Computed values

* BaCdO2 [Pnma], start: HSE06: G0W0 from HSE06 (with r2SCAN's spin-orbit coupling added) least direct gap by G0W0 from HSE06 with spin-orbit coupling 2.97 eV, excess of the least direct gap over the band gap by G0W0 from HSE06 with spin-orbit coupling 0.12 eV